DFT results

## MoSSe (P3m1), sheet, 2 layers
rVV10 results
CBM depth below vacuum: 4.76 eV

## (101) tetragonal copper mercury iodide surface, 5.4-Å-thick slab
LDA results
γ<sub>surf</sub>: 0.27 J m⁻²

## Cu3Sn (P63/mmc), neutral Cu vacancy, 24-atom cell
r2SCAN results
density of electronic states g(E) within roughly 0.4 eV on either side of the Fermi level: 0.274 states/eV per atom

## Ge3C (P-6m2), (11-20) surface, 3.6 Å film
revPBE results
vacuum work function: 4.25 eV

## (010) Hg<sub>2</sub>STe<sub>2</sub>Zn surface (Imm2), 4.4-Å-thick slab
PBE+D3 results
CBM depth below vacuum: 3.39 eV

## (110) B2 MnNi surface (Pm-3m), 8.1-Å-thick slab
PBEsol results
magnetization M: 2.15 Bohr magnetons per atom

## Al<sub>2</sub>GaN<sub>4</sub>Y (P2/m)
PBEsol results
effective mass of electrons: 0.27 m₀

## zinc-blende GaSb (F-43m)
r2SCAN results
computed E<sub>gap</sub>: 0.47 eV
experimental value: band gap = 0.75 eV (zincblende, 300 K)